{"compound": "thermal atomic layer deposition of Ru on Ru(0001) using Ru(hfac)2(CO)2 followed by H2", "system": "doses: 10 Pa for 2 s then 100 Pa for 10 s, with 5 s purges, hfac: hexafluoroacetylacetonate", "method": "a mean-field microkinetic model on optB88-vdW//rev-vdW-DF2 (worse than guessing on published processes)", "remark": "this model missed its lab check; the model has no sink for the precursor's carbon, so any that stays limits growth; self-limited growth, with solid C favoured", "net Ru growth per cycle (200 °C) [atoms/nm²]": 0.44, "net Ru growth per cycle (300 °C) [atoms/nm²]": 0.82, "net Ru growth per cycle (400 °C) [atoms/nm²]": 0.95}